Calculated properties

amorphous InGaZnO₄, metal with a share of the trapped electrons at an O vacancy holding one H (charge -1; with two electrons trapped on metals)
functional: HSE06 ΔSCF on r2SCAN geometries
remark: not checked against measurements; a learned potential made the glass; some sites may ionize in a larger cell; some sites include a lasting rearrangement of the glass; most sites are probably less stable than at charge +1
1-standard-deviation spread of the Zn 2p XPS chemical shift over the 27 sites at which that atom is zinc: 0.33 eV